Computed values

At the PBE+D3(BJ) level, Te substituting for Br (next to 2 Hg) in CdHgBr4 [P-4m2] (under +0.75% of biaxial strain in the (001) plane, 1 in 16) shows a ΔE_sub of 1.65 eV.

According to r²SCAN+D3(BJ)-ATM, an arsenic-on-sulfur substitution (As_S) (site 3 of 3) in trigonal W2S3Se [P3m1, No. 156] (substituted fraction x = 1/12) has a ΔE_sub of 2.12 eV.

According to SevenNet-l3i5 (machine-learned potential), a boron-on-nitrogen substitution (B_N) in tetragonal Hf4CN2 [I4/mmm, No. 139] (substituted fraction x = 1/10) has a ΔE_sub of 2.51 eV.

According to DFT-PBEsol, a nitrogen-on-carbon substitution (N_C) (site 2 of 3) in rhombohedral NbTa3C3 [R3m, No. 160] (substituted fraction x = 1/12) has a ΔE_sub of -1.14 eV.

At the PBE+D3(BJ) level, a bismuth-on-tellurium substitution (Bi_Te) (site 2 of 3) in trigonal Mo4Se5Te3 [P3m1, No. 156] (substituted fraction x = 1/9) shows a ΔE_sub of 1.12 eV.

According to DFT (LDA), a chlorine-on-sulfur substitution (Cl_S) in alpha-SnS [Pnma, No. 62] (1-in-16 doping, with +2.4% equibiaxial strain parallel to (100)) (remark: doubtful: it includes the strain energy of another functional's geometry) has a ΔE_sub of -0.03 eV.

At the DFT (LDA) level, a silicon-on-indium substitution (Si_In) (next to 1 S and 3 Te) in monoclinic In2Te2S [Cm, No. 8] (substituted fraction x = 1/12) (remark: doubtful: it includes the strain energy of another functional's geometry) shows a ΔE_sub of 1.25 eV.

According to DFT-PBE, a tin-on-antimony substitution (Sn_Sb) in a sheet of GeBiSbTe4 (substituted fraction x = 1/4) (remark: doubtful: it includes the strain energy of another functional's geometry) has a ΔE_sub of -0.16 eV.

According to PET-OMAD-S (machine-learned potential), Cd substituting for In in ScInZr2N4 [R3m] (1 in 4) has a ΔE_sub of 0.23 eV.

According to DFT (r2SCAN), an indium-on-gallium substitution (In_Ga) in orthorhombic AlGaPAs [Pmm2, No. 25] (substituted fraction x = 1/8) has a ΔE_sub of 0.30 eV.

According to DFT-PBEsol, a selenium-on-tellurium substitution (Se_Te) in cubic BeTe [F-43m, No. 216] (substituted fraction x = 1/16) has a ΔE_sub of -0.70 eV.

According to DFT-PBEsol, a nickel-on-platinum substitution (Ni_Pt) in tetragonal Pt2Si (substituted fraction x = 1/16) has a ΔE_sub of 0.47 eV.

At the DFT-PBEsol level, Ge substituting for Ti in TiO2 [Fd-3m] (1 in 8) (remark: doubtful: it includes the strain energy of another functional's geometry) shows a ΔE_sub of 4.16 eV.

According to DFT-PBEsol, a mercury-on-cadmium substitution (Hg_Cd) (site 2 of 3) in tetragonal Cd11Ba [I41/amd, No. 141] (substituted fraction x = 1/22) has a ΔE_sub of 0.03 eV.

According to r²SCAN+rVV10, an aluminum-on-germanium substitution (Al_Ge) (site 2 of 4) in monoclinic Ge2SiN4 [Pm, No. 6] (substituted fraction x = 1/8) (remark: doubtful: it includes the strain energy of another functional's geometry) has a ΔE_sub of -1.29 eV.

At the PET-OMat-S (machine-learned potential) level, a substitutional vanadium atom in body-centered cubic Mo (substituted fraction x = 1/32) shows a ΔE_sub of -0.46 eV.

According to DFT (LDA), a zinc-on-tin substitution (Zn_Sn) in rhombohedral SnAu5 [R32, No. 155] (substituted fraction x = 1/4) (remark: doubtful) has a ΔE_sub of 0.06 eV.

According to RPBE, a selenium-on-chlorine substitution (Se_Cl) in tetragonal Sr2H2ClBr [P4mm, No. 99] (substituted fraction x = 1/4) (remark: doubtful: it includes the strain energy of another functional's geometry) has a ΔE_sub of 2.74 eV.

At the PBE+D3(BJ) level, Au substituting for Mg in β-MgCl2 [P-3m1] (1 in 9) shows a ΔE_sub of 5.83 eV.

According to DFT-PBEsol, an antimony-on-germanium substitution (Sb_Ge) (site 6 of 6) in monoclinic SnSi2Ge3 [Cm, No. 8] (substituted fraction x = 1/18) has a ΔE_sub of 0.79 eV.

According to MACE-MPA-0 (machine-learned potential), O substituting for N (site 2 of 4) in HfZr5N6 [P2/m] (1 in 12) has a ΔE_sub of -1.43 eV.

According to PET-MAD-S 1.6 (machine-learned potential), W substituting for Nb in K2SbNbO6 [P4/mmm] (1 in 4) has a ΔE_sub of 1.83 eV.

At the MACE-MPA-0 (machine-learned potential) level, an indium-on-zinc substitution (In_Zn) (site 3 of 3) in monoclinic Zn3Mg2Te5 [Cm, No. 8] (substituted fraction x = 1/9) shows a ΔE_sub of 0.63 eV.

At the DFT (LDA) level, Ru substituting for V in C15 ZrV2 [Fd-3m] (1 in 16) (remark: doubtful: it includes the strain energy of another functional's geometry) shows a ΔE_sub of -1.93 eV.